Simulation summary

According to r²SCAN0, wurtzite magnesium telluride (P63mc) (remark: doubtful: it includes the strain energy of another functional's geometry) has an energy relative to the zinc blende structure of -1.46 meV/atom. According to rVV10, Ca2LaO2 (R-3m) (remark: without LO-TO splitting) has a highest zone-center phonon frequency of 317 cm-1.